With r²SCAN+rVV10, we obtain for the reaction Ca-O + HF → Ca-F + H-O of one molecule with one Ca-O bond in CaMgSi2O6 glass (at one 2.29 Å bond picked for a low transition state, with the attacked Ca bonded to 7 O, and the leaving O to 1 Si, 1 Mg and 1 Ca at angles of 93° and 143° to the bond, in the product) (remark: a learned potential made the glass; other bonds change too; the molecule falls apart with no barrier) a distance from the attacked Ca to the leaving O of 4.06 Å, a distance from the attacked Ca to the molecule's F of 2.42 Å, a distance from the molecule's F to the transferred H of 1.45 Å and a distance from the leaving O to the transferred H of 1.01 Å.